Task: estimate the DFT (r2SCAN) result for GaCuSrF$_6$ (space group C2, No. 5).
Answer: mean Bader basin volume (Sr) 18.0 Å³, mean Bader basin volume (Cu) 13.9 Å³, mean Bader basin volume (Ga) 6.4 Å³ and mean Bader basin volume (F) 15.1 Å³

Task: estimate the DFT (r2SCAN) result for Ba8Pd2Pt3 (space group C2/m).
Answer: mean Bader basin volume (Ba) 37.8 Å³, mean Bader basin volume (Pd) 46.6 Å³ and mean Bader basin volume (Pt) 44.2 Å³

Task: estimate the r2SCAN+rVV10 result for U$_3$CaRb$_4$S$_{12}$ (space group Im$\bar{3}$m, No. 229).
Answer: mean Bader basin volume (Rb) 27.9 Å³, mean Bader basin volume (Ca) 12.9 Å³, mean Bader basin volume (U) 17.3 Å³ and mean Bader basin volume (S) 31.6 Å³

Q: What does r2SCAN+U+rVV10 give for MnFeCl5 (space group C2/c)?
A: The mean Bader basin volume (Mn) is 11.2 Å³, the mean Bader basin volume (Fe) is 11.4 Å³ and the mean Bader basin volume (Cl) is 31.8 Å³.

Q: What does DFT (r2SCAN) give for Zn$_5$La$_4$Ca (space group P4/mmm, No. 123)?
A: The mean Bader basin volume (Ca) is 15.8 Å³, the mean Bader basin volume (La) is 25.7 Å³ and the mean Bader basin volume (Zn) is 28.4 Å³.

Task: estimate the DFT (r2SCAN) result for GaZn$_6$ (space group R$\bar{3}$, No. 148).
Answer: mean Bader basin volume (Zn) 15.4 Å³ and mean Bader basin volume (Ga) 18.0 Å³

Q: What does r2SCAN+rVV10 give for Tl$_5$PS$_4$Br$_2$ (space group Amm2, No. 38)?
A: The mean Bader basin volume (Tl) is 32.1 Å³, the mean Bader basin volume (P) is 10.5 Å³, the mean Bader basin volume (S) is 29.2 Å³ and the mean Bader basin volume (Br) is 35.0 Å³.

Task: estimate the DFT (r2SCAN) result for Zn$_5$NbHf$_4$ (space group P4/mmm, No. 123).
Answer: mean Bader basin volume (Hf) 16.5 Å³, mean Bader basin volume (Nb) 17.2 Å³ and mean Bader basin volume (Zn) 18.0 Å³